DFT results

* Al4P3As in R3m, Ge substituting for P (site 2 of 3), 1 in 12: r2SCAN lattice constant a 3.908 Å, lattice constant c 38.60 Å, mean distance from the doped site to its 4 nearest neighbours 2.458 Å, change in volume per atom 1.028 %
* rutile vanadium dioxide in P42/mnm, (100) slab, 11.3-Å-thick slab: PBE magnetic moment 0.33 μB/atom
* Mo2SeTe3 in P3m1, Br substituting for Te (site 1 of 3), 1 in 12: LDA (remark: doubtful: it includes the strain energy of another functional's geometry) substitution energy 0.23 eV
* CuAl in P4/mmm, (110) slab, 4.0-Å-thick slab: r2SCAN density of states within about 0.2 eV of the Fermi level 0.328 states/eV per atom
* GaTa2Sc2As in F222, neutral Ga-on-As antisite (GaAs), vs. pure elements, 36 atoms/cell: SevenNet-l3i5 (machine-learned potential) formation energy 1.24 eV
* Pt2GaSb in Pmn21, (100) surface, 5.7 Å film: PBEsol density of states within about 0.2 eV of the Fermi level 0.566 states/eV per atom
* Al2GaSb3 in Imm2, (010) slab, 6.6-Å-thick slab: PBE (remark: doubtful: the gap is so narrow that the bands may be crossed or inverted) theoretical smallest direct gap 0.432 eV
* iron tetraboride (FeB4) in Pnnm, (001) slab, 7.5-Å-thick slab: LDA (remark: doubtful) density of states within about 0.2 eV of the Fermi level 0.480 states/eV per atom
* Li6SiWS8 in P-42m, neutral vacancy on the Li sublattice (VLi) (site 2 of 3), 32-atom supercell: PBE (remark: doubtful: the average over energy may be far from the value at the Fermi level itself, and can even change the other way) density of states within about 0.4 eV of the Fermi level 0.433 states/eV per atom
* AlGa2InP4 in Pm: GW (G0W0 from PBEsol) theoretical band gap 1.80 eV
* GaInP2 in P3m1: PBE lattice constant a 4.051 Å, lattice constant c 19.93 Å
* Fe2LaGe2 in I4/mmm: r2SCAN density of states within about 0.2 eV of the Fermi level 0.763 states/eV per atom
* NiPdSi2 in Pmc21, (010) slab, 5.8-Å-thick slab: PBE density of states within about 0.2 eV of the Fermi level 0.570 states/eV per atom
* In4BrCl3, freestanding sheet: HSE06@PBE electron affinity 2.32 eV
* bcc indium, (111) slab, 4.3-Å-thick slab: r2SCAN surface energy 0.46 J/m2 [experimental value: In (I4/mmm): mean surface energy 0.674 J/m² (high temperature, near melting point)]
* GaAl2As3 in P3m1, (11-20) surface, 6.0 Å film: PBEsol electron affinity 5.06 eV